Q: What does r2SCAN give for the (001) face of La6Ir3Au2 (space group C2/m) (3 La termination above 3 Ir)?
A: The work function is 2.66 eV.

Q: What does r2SCAN give for the (100) face of MgHf3N4 (space group Pm-3m) (Hf2N2 termination above MgHfN2)?
A: The work function is 1.89 eV.

Q: What does r2SCAN give for the (010) face of Gd3Sn7 (space group Cmmm) (2 Sn termination above GdSn)?
A: The work function is 4.35 eV.

Q: What does r2SCAN give for the (21-30) face of TmCuSn (space group P63/mmc) (half a layer of Tm termination above CuSn)?
A: The work function is 3.63 eV.

Q: What does r2SCAN give for the (10-11) face of Mg3Ir (space group P63cm) (half a layer of Ir termination above MgIr)?
A: The work function is 3.91 eV.

Task: estimate the r2SCAN result for the (10-10) face of Ti3Se4 (space group P63/m) (Ti termination above Se).
Answer: work function 3.66 eV

Q: What does r2SCAN give for the (101) face of α-PdSn2 (Sn termination above 2 Sn)?
A: The work function is 4.41 eV.

Task: estimate the r2SCAN result for the (001) surface of ScPt2Si (space group Cmcm) (ending in ScSi over Pt).
Answer: work function 4.01 eV

Task: estimate the r2SCAN result for the (101) surface of γ''-NbNi3 (space group I4/mmm) (ending in Ni over Nb).
Answer: work function 4.68 eV

Task: estimate the r2SCAN result for the (010) face of YNiGa4 (space group Cmcm) (2 Ga termination above Ga).
Answer: work function 4.14 eV

Q: What does r2SCAN give for the (110) surface of LaPt4In (space group F-43m) (ending in 2 Pt over LaPt2In)?
A: The work function is 4.28 eV.

Q: What does r2SCAN give for the (111) surface of Co3Ga (space group Fm-3m) (ending in half a plane of Co over Ga)?
A: The work function is 4.16 eV.

Q: What does r2SCAN give for the (001) surface of HfTi5C5 (space group C2/m) (ending in half a plane of Ti over TiC)?
A: The work function is 3.13 eV.

Q: What does r2SCAN give for the (101) face of La3Ta2N6 (space group I4/mmm) (TaN termination above N)?
A: The work function is 2.45 eV.

Q: What does r2SCAN give for the (0001) face of SrPd3Al2 (space group P6/mmm) (SrAl2 termination above 3 Pd)?
A: The work function is 3.61 eV.

Q: What does r2SCAN give for the (010) face of double perovskite La2MgRhO6 (2 O termination above La)?
A: The work function is 5.14 eV.

Q: What does r2SCAN give for the (111) face of rock-salt scandium phosphide (space group Fm-3m) (half a layer of P termination above Sc)?
A: The work function is 5.61 eV.

Q: What does r2SCAN give for the (001) face of Ti3CO2 (space group Fddd) (Ti2O2 termination above Ti2CO)?
A: The work function is 3.18 eV.

Task: estimate the r2SCAN result for the (001) surface of Hf2Ni3Rh3 (space group Pmmm) (ending in HfNi over 2 Rh).
Answer: work function 4.15 eV

Q: What does r2SCAN give for the (101) face of Tb5S7 (space group C2/m) (S termination above S, S and Tb)?
A: The work function is 3.87 eV.

Task: estimate the r2SCAN result for the (111) surface of La3AlC (space group Pm-3m) (ending in half a plane of C over La3Al).
Answer: work function 2.84 eV

Q: What does r2SCAN+rVV10 give for the (010) face of MnRhBi3 (space group Cmmm) (Bi termination above 2 Bi)?
A: The work function is 4.04 eV.

Task: estimate the r2SCAN result for the (10-11) surface of NiTa3S6 (space group P6322) (ending in Ta over S, S, Ta, S and Ni).
Answer: work function 4.32 eV

Task: estimate the r2SCAN result for the (100) face of YNi4Al8 (space group I4/mmm) (Al termination above Al and 4 Ni).
Answer: work function 4.48 eV

Q: What does r2SCAN give for the (001) face of Hf6N5 (space group C2/m) (2 N termination above 3 Hf)?
A: The work function is 5.03 eV.

Q: What does r2SCAN give for the (101) face of Nb4NiSi (space group P4/mcc) (2 Nb termination above NiSi)?
A: The work function is 4.04 eV.

Q: What does r2SCAN give for the (110) face of ZrCu4Ag (space group F-43m) (2 Cu termination above ZrCu2Ag)?
A: The work function is 4.51 eV.

Task: estimate the r2SCAN result for the (20-1) face of Gd3CoNi (space group C2/m) (Gd termination above Gd and Co).
Answer: work function 2.64 eV

Task: estimate the r2SCAN result for the (011) face of Y4RhPd3 (space group Pmm2) (half a layer of Y termination above Pd, Pd, Y and Y).
Answer: work function 3.60 eV

Task: estimate the r2SCAN result for the (0001) face of Zr5Sn3B (space group P63/mcm) (ZrB (out of Zr2B) termination above Zr3Sn3).
Answer: work function 3.37 eV

Q: What does r2SCAN give for the (001) surface of SmCuP2 (space group I4/mmm) (ending in half a plane of P over Sm)?
A: The work function is 5.28 eV.

Q: What does r2SCAN give for the (111) face of Sr21In8Pb7 (space group Fm-3m) (Sr termination above In)?
A: The work function is 2.95 eV.